DFT results

An O atom (bonded to 2 In and 1 Ga; to 3 In and 1 Ga without the defect; 3.21 Å from the defect) at an O vacancy (charge +2; the missing O was bonded to 2 In and 1 Ga; nearest metals Ga at 1.9 Å, In at 2.5 Å, In at 2.8 Å, In at 3.2 Å and In at 3.6 Å) in amorphous In-Ga-O with In:Ga = 2:1 was studied in LAK on r2SCAN geometries (remark: such values missed their lab check; a learned potential made the glass; includes a lasting rearrangement of the glass), where its ¹⁷O C_Q equals 4.15 MHz.
Ag interstitial in a-Si₃N₄ (averaged over the lowest-energy site in each cell) was studied in DD-PBE0 on r2SCAN geometries (remark: not checked against measurements; a learned potential made the glass; the guest binds to a flaw of the glass in some cells; charge or spin leaves the guest in some cells), where its E(+1/+2) - E_VBM equals 0.37 eV.
Within r2SCAN, an In atom (with a share of the trapped electrons; neighbours O at 2.07, 2.15 and 2.34 Å; H at 2.00 Å; nearest metal In at 2.92 Å; 1.66 Å from the defect) at an O vacancy with one H 2.1 Å away (charge -1; as H on metal; the missing O was bonded to 3 In and 1 Zn; the metals nearest to the vacant site are In at 1.6 Å, In at 1.8 Å, Zn at 2.4 Å, In at 2.8 Å and In at 3.5 Å) in amorphous oxide with a metal composition of In:Ga:Zn = 10:1:1 (remark: not checked against measurements; a learned potential made the glass; it may ionize in a larger cell; metals trap two of the electrons, and in HSE06 such forms are almost never as stable as charge +1; without the cell's charged background, about 0.2 eV higher per unit of positive charge; with the core hole its sign may differ) is found to have an initial-state In 1s core-level shift (CLS) from the mean In binding energy in the defect-free film of 0.23 eV and a defect-induced initial-state shift in the In 1s binding energy of the same atom of 0.18 eV.
Within HSE06 ΔSCF on r2SCAN+rVV10 geometries, an In atom (in C5H13InNO; bonded to C and O, and to 2 O of the surface) of the adsorbed product of the step O-InMe(dmp)* + H2O → O-In(OH)(dmp)* + CH4 (earlier: InMe2(dmp) binds at O-H and loses Me as CH4; dmp = 3-dimethylaminopropyl) on hydroxylated wurtzite ZnO(0001) (5.6 bridging OH/nm²) (at a coverage of 0.92/nm²) (remark: its lab check passed, but had no case like this; the slab has an unscreened polarization field; the slab's own field lowers the top's lines by roughly 0.2 eV against the substrate's; its calibration, in a metal, may not carry over; the product may have lower forms) is found to have an In 3d5/2 binding energy (referenced to the vacuum level of the adsorbate-free surface, calibrated to one measured line) of 447.43 eV.
Within r2SCAN, an unsupported 0.59-nm-thick nanosheet with (001) faces, made of TaAs (tantalum arsenide) (I4₁md, No. 109) (non-symmetric slab, 4 layers of atoms, tantalum-terminated upper face decorated with ordered nitrogen adatoms (8.4 nm⁻²), at 300 K, current parallel to the less resistive <100> axis in the film plane) (remark: not checked against measurements; for the clean film: magnetic here, unlike the bulk, perhaps spuriously) is found to have a ballistic conductance normalized to the clean-film value in the same crystallographic direction of 1.93.
a single Si adatom on the Mo(100) surface was studied in PBEsol (remark: not checked against measurements), where its adatom adsorption energy, E_ads = E(slab+atom) − E(slab) − E(atom) equals -7.209 eV.
The adsorbed product of the step MeOH → OMe* + H* (MeOH dissociates at a bond to H) on O-precovered Ru(0001) (0.25 ML, hcp sites, 2×2) (at a coverage of 0.99/nm²) was studied in r2SCAN on r2SCAN+rVV10 geometries (remark: the product may have lower forms), where its work function (WF) of the surface with the adsorbed species equals 4.67 eV.
Within rev-vdW-DF2, the Al/Ru-terminated RuAl(110) surface with adsorbed CpAl(CH₃CH(CH₂)CH₃)2 (remark: this method missed its lab check on binding energies; an adsorbate's ring lies on the surface, and has nearly left its metal) is found to have an adsorption free energy in the harmonic approximation at 200 °C and 10 Pa of -1.86 eV, an adsorption free energy in the harmonic approximation at 300 °C and 10 Pa of -1.50 eV and an adsorption free energy in the harmonic approximation at 400 °C and 10 Pa of -1.15 eV.
Within HSE06 ΔSCF on r2SCAN geometries, an O atom (neighbours Zn at 2.02 Å (which has 4 O), In at 2.09 Å (6 O), In at 2.21 Å (6 O), In at 2.29 Å (6 O)) in amorphous In-Zn-O with In:Zn = 5:1 (defect-free, melt-quenched sample 6) (remark: not checked against measurements; a learned potential made the glass) is found to have an O 1s chemical shift in binding energy, referenced to the average of all O sites in the defect-free film of -0.47 eV.
A Ge atom (bonded to 1 Si at 2.41 Å and 2 Ge at 2.48 to 2.50 Å; 2.0 Å from the defect's centre; 6.1 Å into the Si0.5Ge0.5 from the interface) at a Si vacancy (charge -2; 4.9 Å into the Si0.5Ge0.5 from the interface) in a stack of Si₀.₅Ge₀.₅ biaxially strained to match the underlying Si(001) substrate was studied in HSE06 ΔSCF (remark: atoms' shifts narrowly missed their lab check; one small model of the interface), where its shift in the germanium 2p core-electron binding energy from its mean inside the pristine Si₀.₅Ge₀.₅ equals -1.17 eV.
Al(Si)–Hᵢ in zircon-type ZrSiO₄ (charge -1, spin 1/2, about C1 symmetry, nucleus: H with 1 O at 0.98 Å and 1 Zr at 2.49 Å, part of the defect, 2.49 Å from the atom with the most spin) was studied in HSE06 (remark: this charge is never the stable one), where its eigenvalue of A(¹H) closest to zero equals 6.31 MHz, its median-magnitude eigenvalue of A(¹H) equals 8.49 MHz and its ¹H HFC A_zz (principal value of largest magnitude) equals 21.7 MHz.
Al at the Σ5 (210)[001] symmetric tilt grain boundary in bcc W (1.11 solute atoms per nm²) was studied in RPBE (remark: the same calculation in r2SCAN missed its lab check), where its solute segregation energy from its most stable site in bulk W to the most favourable segregation site (negative for exothermic segregation) equals -0.82 eV.